DFT results

* Ca2Cu3AlSn4 [P-4m2]: DFT (r2SCAN) density of states within about 0.4 eV of the Fermi level 0.260 states/eV per atom
* LaSnSe [I4/mmm], neutral Se_i defect, calculated in a cell of 30 atoms: optPBE-vdW density of states within about 0.4 eV of the Fermi level 0.296 states/eV per atom
* Ag3Te2 [P-42_1m]: BLYP density of states within about 0.2 eV of the Fermi level 0.798 states/eV per atom
* CaAu [Cmcm], neutral v_Au defect, calculated in a cell of 24 atoms: DFT (r2SCAN) density of states within about 0.4 eV of the Fermi level 0.523 states/eV per atom